Simulation summary

## In-Zn-O in the amorphous phase (In:Zn at. ratio 1:2), O atom (bonded to 2 In and 2 Zn; to 1 In and 3 Zn without the defect; 1.57 Å from the defect) at an O vacancy (charge +2; the missing O was bonded to 2 In and 2 Zn; nearest metals Zn at 1.9 Å, In at 1.9 Å, Zn at 2.0 Å, In at 2.5 Å and Zn at 3.0 Å)
r2SCAN results
remark: not checked against measurements; a learned potential made the glass; without the cell's charged background, about 0.2 eV higher per unit of positive charge; with the core hole its sign may differ
initial-state O 1s core-level shift (CLS) from the mean O binding energy in the defect-free film: 0.36 eV
initial-state O 1s core-level shift (CLS) from the same atom's binding energy in the pristine structure: 0.69 eV

## amorphous oxide with a metal composition of In:Ga:Zn = 3:2:1, O atom (bonded to 1 In, 2 Ga and 1 Zn; 3.46 Å from the defect) at an O vacancy (charge 0; the missing O was bonded to 1 In and 2 Ga; nearest metals In at 1.7 Å, Ga at 1.8 Å, Ga at 2.6 Å, Ga at 3.1 Å and In at 3.8 Å)
r2SCAN results
remark: not checked against measurements; a learned potential made the glass; with the core hole its sign may differ
initial-state O 1s core-level shift (CLS) from the mean O binding energy in the defect-free film: 0.37 eV
initial-state O 1s core-level shift (CLS) from the same atom's binding energy in the pristine structure: -0.26 eV